Simulation summary

Formula & Space group & Case & Method & Remark & Result \\
\hline
H-terminated Si$_{0.5}$Ge$_{0.5}$(100)-(2×1) with one H per dimer atom & - & etch step (*Ge)SiH3 → *GeH + SiH2(g) (SiH2 leaving; once the site has reacted with 2 H2), starting coordination of the Si site: 3 H at 1.48, 1.48, 1.49 Å + 1 Ge at 2.39 Å, scissile bonds 1.48 and 2.39 Å, A$_{cell}$ = 1.22 nm² & r2SCAN+rVV10 & its k-points omit Γ, so the gap may be too wide; one random arrangement of the alloy & calculated gap of the thin slab with its surface states (before the step) 1.77 eV \\
AlMe3 adsorbed on Ge(110), with one H on each top Ge atom & - & coverage 0.74 per nm², intact & rev-vdW-DF2//r2SCAN+rVV10 & not checked against measurements; counts from the monomer, though the vapour can be largely dimers & adsorption energy (negative if bound) -0.45 eV \\
bare, unpassivated (100) TiN & - & Ti atom (bonded to 4 Cl, and to N of the surface) of intact adsorbed TiCl4, surface concentration Γ = 0.86 nm⁻² & PBEsol ΔSCF on r2SCAN+rVV10 geometries & not checked against measurements; less sure for a transition metal in a compound & core-level Ti 2p3/2 binding-energy shift (relative to Ti bonded to 4 Cl in gaseous TiCl4, after adding the adsorbate-free surface's work function) -6.81 eV \\
a-SiO$_2$ with 4.1 OH/nm² & - & reaction O-H* + O-Sn(NMe2)3* → (O)2Sn(NMe2)2* + HNMe2 (later ligand exchange; following O-H* + Sn(NMe2)4 → O-Sn(NMe2)3* + HNMe2; the grafted Sn is bonded to one O of the surface), A = 1.45 nm² per surface cell & ωB97M-V//r2SCAN+rVV10 & r2SCAN+rVV10 missed its lab check on barriers; one patch of a glass that a learned potential made & activation barrier 0.50 eV; reverse barrier (from the adsorbed products) 0.97 eV; overall barrier (largest rise from any state to a later one, desorption included) 0.91 eV \\
(3-aminopropyl)triethoxysilane adsorbed on amorphous Al2O3 with 7.2 OH per nm² & - & intact molecule, surface coverage 0.45 nm^-2 & RPBE-D3//r2SCAN+rVV10 & not checked against measurements; one small patch, and a learned potential made the glass; the surface is metastable, as it has a lower form & adsorption energy (negative if bound) -2.20 eV \\
oxygen vacancy in amorphous In–Zn–O (In:Zn = 2:1) & - & E$_F$ at the CBM, referenced to ½O$_2$ & HSE & a learned potential made the glass; not checked against measurements; some of its traps are shallow in r2SCAN, and may ionise in a larger cell & standard deviation over sites of the formation energy (charge 0) 0.42 eV \\
gaseous Fe(C4H6)(CO) & - & name: (butadiene)(carbonyl)iron & ωB97X-D3(BJ) & - & shortest Fe-C distance (center to ligand) 1.805 Å; longest Fe-C distance (center to ligand) 2.101 Å; C-Fe-C4H6 angle 145 degrees \\
an isolated pair of neutral Ca and Hg atoms & - & lowest electronic state found & scalar-relativistic r2SCAN & - & highest occupied orbital energy (0.7 Å apart) -3.71 eV; highest occupied orbital energy (0.8 Å apart) -3.62 eV; highest occupied orbital energy (0.9 Å apart) -3.71 eV; highest occupied orbital energy (1 Å apart) -3.78 eV; highest occupied orbital energy (1.1 Å apart) -3.76 eV; highest occupied orbital energy (1.2 Å apart) -3.66 eV \\
amorphous In-Ga-O with In:Ga = 3:1 & - & O atom (bonded to 3 In; 3.58 Å from the defect) at an O vacancy holding one H (charge -1; as H on metal; the missing O was bonded to 3 In and 1 Ga; nearest metals Ga at 1.6 Å, In at 2.3 Å, In at 2.6 Å, In at 3.0 Å and In at 3.6 Å) & r²SCAN & such values missed their lab check; a learned potential made the glass; it may ionize in a larger cell; metals trap two of the electrons, and in HSE06 such forms are almost never as stable as charge +1; the sign means little, as η is near 1 & quadrupole coupling C_Q of ¹⁷O 4.27 MHz; field-gradient asymmetry η 0.92 \\
amorphous Si$_3$N$_4$, surface groups: 4.3 NH$_2$/nm² + 4.3 NH/nm² & - & reaction N-[C3H7Cl2Si]* + MoO2Cl2 → N-MoOCl2(O[C3H7Cl2Si])* at a full inhibitor layer of trichloro(propyl)silane (bound by Si(nPr)Cl3 + H* → SiC3H7Cl2* + HCl; 2.6 per nm²), less one molecule per cell,, A = 1.16 nm² per cell & rev-vdW-DF2//r2SCAN+rVV10 & not checked against measurements; an unconfirmed saddle; its edge-sharing tetrahedra may be unusually reactive; one patch of a glass that a learned potential made; the slab has a lower form & transition-state energy (relative to the separated reactants) 1.45 eV; activation barrier (from the adsorbed state) 1.93 eV \\
gas-phase reaction ZnMe(OtBu) → ZnMe(OH) + Me2C=CH2 & - & - & r2SCAN-D4//PBE0-D3(BJ) & not checked against measurements & reaction enthalpy at 298 K 60.3 kJ/mol \\
B at the Ru(0001)/TiN(111) coincidence interface with N-terminated TiN & - & 1 solute per 1.01 nm², 16:13 surface unit cell match, twist angle 13.9°, TiN strain 0.3% and 0.3% & r²SCAN & not checked against measurements; an idealized interface, with no sites tried inside the TiN & free-surface segregation energy from an interstitial site in bulk Ru (negative if bound) (solute on the TiN fracture surface) -2.74 eV \\
aqueous cleavage of the Si-O bond of Si(OH)3-OCH3 (a cluster model of deposited SiO2) by HF2⁻ & - & 3 additional explicit H₂O, etchant at 1 mol L⁻¹, associative reaction path & LC-ωPBE-D3(BJ)/SMD//B3LYP-D4 & this method missed its lab check & Gibbs energy of the product complex relative to the separated reactants (25 °C) 3.7 kJ/mol \\
polar o-Hf$_{0.5}$Zr$_{0.5}$O$_2$ co-doped with cation-site Al (3.12%) and anion-site F (1.56%) & - & cell relaxed to zero stress, single Zr$_{16}$Hf$_{15}$AlO$_{63}$F SQS, lowest-energy polarization inversion path found with no imposed uniformity, 32 f.u. & r2SCAN+rVV10 & not checked against measurements & switching barrier 46.4 meV per formula unit \\
cubic copper & #225 & pair of substitutional F and P atoms on the Cu sublattice, 108-site supercell, pair separation 3.22 Å, lattice-site separation 3.57 Å, 4 common host neighbors & PBEsol on rescaled r2SCAN geometries & the same calculation in r2SCAN missed its lab check on indium's pairs in Cu and Ag & binding energy (positive if they attract) 0.166 eV \\
Mo(110) with 0.9 Br per nm² on its terrace & - & etch step *Mo + *Br → MoBr(g) (the Mo is an adatom, and takes Br from the terrace), 1.12 nm² cell & r2SCAN+rVV10 & the open-shell product is less sure & zero-point correction to the reaction energy (to the separated products) -0.04 eV \\
bare Co(0001) surface & - & ordered monolayer of the thiol C4H10S (R-SH → RS* + ½ H2, R = butyl), surface density 5.44 molecules per nm², 2 in each cell & optB88-vdW on rev-vdW-DF2 geometries & this kind of calculation missed its lab check; such changes were mostly too negative; noisy by about 0.05 eV & change in work function on coating -1.59 eV \\
ZrH$_2$⁺ + O + 2e⁻ channel in electron ionization of gaseous Zr(O)H$_2$ & - & - & CCSD(T)//ωB97X-D3(BJ) & not checked against measurements; some of this molecule's thresholds have a large triples correction & thermochemical threshold energy at 0 K 15.06 eV \\
hydroxylated monoclinic HfO2(-111), with 2.3 terminal OH and 2.3 bridging OH per nm² & - & surface Hf atom (bonded to 6 O, and to O of the adsorbate; 1.6 Å below the adsorbate-free surface's top heavy atom) beside the adsorbed product of the step O-H* + O-Hf(OH)3* → (O)2Hf(OH)2* + H2O (earlier: HfCl4 binds at O-H and loses Cl as HCl, then H2O replaces the grafted group's Cl with OH, releasing HCl (three times)), coverage 0.76 per nm² & HSE06 ΔSCF on r2SCAN+rVV10 geometries & its lab check passed, but had no case like this; its calibration, in a metal, may not carry over; the product may have lower forms; less sure for a transition metal in a compound & core-level Hf 4f7/2 binding energy (from the vacuum level of the adsorbate-free surface, calibrated to one measured line) 21.64 eV \\
orthorhombic nickel monosilicide & #62 & Mg on the Si site (MgSi) & PBEsol on r2SCAN geometries & not checked against measurements & solution energy (against bulk Mg and bulk Si) 0.84 eV \\
second intermediate in the aqueous cleavage of the Si-N bond of Si(SiH3)(NH2)2-NHSiH3 (a cluster model of silicon-rich nitride) by water & - & 3 further explicit waters, in pure water, associative path; at this point: adduct & B3LYP-D4/C-PCM & - & Si-N distance (bond to the leaving group) 2.018 Å; Si-O distance (new bond) 1.646 Å; angle between the new bond and the bond to the leaving group 94 degrees \\
diamond cubic Si & Fd-3m & Ge on Si's site next to interstitial H, charge +1, nearly C3v symmetry & RPBE at r2SCAN's lattice & the structure may be metastable in r2SCAN & bond length H-Si (at the defect, 64-site cell, one k-point) 1.558 Å \\
amorphous-like RuO$_2$ layer on Ru(0001) with 3.8 surface OH per nm² (modelling Ru's native oxide) & - & bis(ethylcyclopentadienyl)ruthenium adsorbed on a full inhibitor layer of (dimethylamino)trimethylsilane (bound by SiMe3(NMe2) + H* → SiC3H9* + C2H7N; 2.5 per nm²), A = 1.57 nm² per cell & optB88-vdW//r2SCAN+rVV10 & not checked against measurements; its electronic state is in doubt; one patch of a glass that a learned potential made & molecular adsorption energy (negative if bound) -0.94 eV \\
cubic yttria & #206 & H interstitial (H$_{i}$), charge 0, spin 1/2, about C3 symmetry, nucleus: Y with 6 O at 2.25 to 2.32 Å, 4.14 Å from the atom with the most spin, mean of 3 alike & PBEsol on HSE06 geometries & this charge is never the stable one; the isotropic part lacks core polarization & isotropic ⁸⁹Y hyperfine coupling a -0.30 MHz; axial ⁸⁹Y hyperfine coupling b (A∥ = a + 2b) -0.22 MHz \\